DFT results

1. amorphous SiO2 surface model (OH coverage = 4.1 nm⁻²), band of the Si-O stretch of OH bonded to Si (mixed with the motion of the slab's own bonds; the 2nd highest in wavenumber of 3 such; 2 modes per cell) at the reacting site after the step O-H* + HfCl4 → O-HfCl3* + HCl, lateral cell size 1.5 nm²: DFT-PBEsol (remark: not checked against measurements; one small patch, and a learned potential made the glass; the product may have lower forms) IIR per cell (E ⊥ surface) 35 km/mol